Relaxed structures from a DFT study of a free-standing (0001) film of 4 cation layers cut from wurtzite (P63mc) ZnO; bare, faces named by its polarization as cut

They can include metastable forms, forms that only their symmetry keeps from distorting, and reference structures, such as a clean host or a free molecule. Many lattices were held, and may come from another functional. Learned potentials proposed many of the starting structures, and made any amorphous part.

A film (4 O and 4 Zn atoms), relaxed in r2SCAN+rVV10:
8
Lattice="3.2307 0 0 1.6153 2.7978 0 0 0 21.3" pbc="T T F"
O 3.224 1.866 7.009
Zn 1.609 0.933 7.063
O 1.608 0.93 9.444
Zn 3.224 1.863 9.432
Zn 1.606 0.921 11.87
O 3.221 1.853 11.856
Zn 3.213 1.839 14.24
O 1.598 0.907 14.291
